Calculated properties

## Ta2Si (tantalum silicide) in #140, (1 0 0) surface, 15.3 Å thick
r2SCAN+SOC results
work function: 3.83 eV

## Cu-Al compound CuAl4 in #139, (1 1 0) surface, 4.0 Å thick
DFT (PBEsol) results
work function: 4.51 eV

## Zr6CO2, (10-10)-oriented slab, thickness t ≈ 15 Å (ordered-cell indices)
HSEsol results
work function: 3.06 eV

## CoNi5Cu4 in P4/mmm, (110) surface, 5.2 Å film
DFT (r2SCAN) results
work function: 4.78 eV